First-principles data

At the ωB97M-V//r²SCAN+rVV10 level, Pd(acac)2 adsorbed on α-cristobalite SiO2(101) with 4.9 single silanols per nm² (coverage 0.61 per nm², intact) (remark: the same calculation in r2SCAN+rVV10 missed its lab check) shows an adsorption energy (negative if bound) of -1.57 eV.

According to r²SCAN + spin-orbit coupling, Cu3Sn in P63/mmc (remark: not checked against measurements) has a ρ₀λ product along a (constant mean free path approximation) of 10.0 ×10⁻¹⁶ Ω m², a ρλ along the c axis at constant λ of 9.88 ×10⁻¹⁶ Ω m² and a directionally averaged resistivity–mean free path product, constant-λ approximation of 9.96 ×10⁻¹⁶ Ω m².